{"formula": "La2Zn2In3", "sg": "P21/m", "case": "Au on the Zn site, 1-in-8 replacement", "xc": "vdW-DF2", "near-Fermi-level density of states (DOS, window half-width ≈ 0.4 eV) [states/eV per atom]": 0.594}
{"formula": "Co5NiS8", "sg": "F-43m", "case": "Au on the Ni site, 1-in-4 replacement", "xc": "DFT-HSE06", "remark": "doubtful: the cells may be in different spin or electronic states, so their differences needn't come from the stated change", "near-Fermi-level density of states (DOS, window half-width ≈ 0.4 eV) [states/eV per atom]": 0.339}
{"formula": "(11-20) Hf2ZrC2N surface", "sg": "P-3m1", "case": "film thickness 8.1 Å", "xc": "DFT-PBEsol", "near-Fermi-level density of states (DOS, window half-width ≈ 0.2 eV) [states/eV per atom]": 0.275}
{"formula": "VCr2Mn3", "sg": "P4/mmm", "case": "W on the Cr site, 1-in-8 replacement", "xc": "DFT-PBEsol", "near-Fermi-level density of states (DOS, window half-width ≈ 0.4 eV) [states/eV per atom]": 1.312}
{"formula": "(110) Ti4VPd3 surface", "sg": "P4/mmm", "case": "film thickness 6.1 Å", "xc": "HSE12", "electron work function [eV]": 4.12}
{"formula": "(001) ordered Ta0.8Nb0.2 surface", "sg": "I4/m", "case": "film thickness 9.8 Å", "xc": "DFT-r2SCAN", "mean nearest-neighbor separation [angstrom]": 2.772, "film thickness (nucleus to nucleus) [angstrom]": 8.030, "minimum atomic pair distance r_min [angstrom]": 2.726}
{"formula": "ordered YGa0.75Al0.25", "sg": "Pmm2", "case": "neutral Xe in an interstitial position, pure-element reservoirs, 32-atom supercell", "xc": "PET-OMat-S (machine-learned potential)", "E_f [eV]": 4.57}
{"formula": "(11-20) LiRaFeF6 surface", "sg": "P312", "case": "film thickness 5.3 Å", "xc": "DFT-PBEsol", "IP [eV]": 6.36}
{"formula": "IrO2", "sg": "P42/mnm", "case": "Co on the Ir site, 25% Co substitution", "xc": "LAK", "near-Fermi-level density of states (DOS, window half-width ≈ 0.4 eV) [states/eV per atom]": 0.472}
{"formula": "(001) Y5Bi4S surface", "sg": "I4/m", "case": "film thickness 12.3 Å", "xc": "DFT-PBEsol", "surface energy γ [J m-2]": 0.50}
{"formula": "(110) HfIrSn surface", "sg": "F-43m", "case": "film thickness 4.5 Å", "xc": "DFT-HSE06", "remark": "doubtful: it includes the strain energy of another functional's geometry", "surface energy γ [J m-2]": 1.71}
{"formula": "(101) BaAl2Si2 surface", "sg": "I4/mmm", "case": "film thickness 16.0 Å", "xc": "DFT-r2SCAN", "electron work function [eV]": 4.18}
{"formula": "RhAuIn4", "case": "(101) film, ~7 Å thick ({111} of the parent cubic lattice), outermost In replaced by Al", "xc": "HISS+SOC", "calculated bandgap [eV]": 0.00}
{"formula": "ordered Ge0.75Si0.25C", "sg": "Pm", "case": "neutral C-on-Ge antisite defect (1-fold site), pure-element reservoirs, 32-atom supercell", "xc": "DFT-PBEsol", "E_f [eV]": 1.41}
{"formula": "TaSi2", "sg": "P3212", "case": "Lu on the Ta site, 1-in-9 replacement", "xc": "r2SCAN+rVV10", "near-Fermi-level density of states (DOS, window half-width ≈ 0.4 eV) [states/eV per atom]": 0.251}
{"formula": "(100) BaNiRuGe2 surface", "sg": "I-4m2", "case": "film thickness 4.0 Å", "xc": "DFT (LDA)", "remark": "doubtful: it includes the strain energy of another functional's geometry", "surface energy γ [J m-2]": 1.46}